Al5 Co2 (P63/mmc), point defect Pt(Co) (12-fold site), sublattice concentration 1/8 / DFT-LDA / density of states within about 0.4 eV of the Fermi level: 0.273 states/eV per atom
Ca3 Cu1 In3 Si2 (P31m), point defect O(i)⁰, 27-atom simulation cell / OFR2 / density of states within about 0.4 eV of the Fermi level: 0.281 states/eV per atom
Pd8Zn2As (Immm), neutral Zn-on-Pd antisite (next to 8 Pd and 4 Zn), 33-atom cell / HSE12 / density of states within about 0.4 eV of the Fermi level: 0.240 states/eV per atom
Mo1 S8 Ti1 W2 (P3m1) / BEEF-vdW / density of states within about 0.4 eV of the Fermi level: 0.151 states/eV per atom